formula, symmetry, method, calculated energy band gap [eV]
HfGeO4, P-421m, HSE06, 4.06
WZrS₄, No. 17, HSEsol, 0.00